hexagonal Co1 Fe1 Pt1 [P63/mmc, hexagonal] was studied in EAM (force field) (remark: without LO-TO splitting), where its highest optical phonon frequency at Γ equals 318 cm-1.

Within MACE-MPA-0 (machine-learned potential), tetragonal Fe2 Ga1 Si1 [P4/mmm, tetragonal] (remark: without LO-TO splitting) is found to have a highest optical phonon frequency at Γ of 293 cm-1.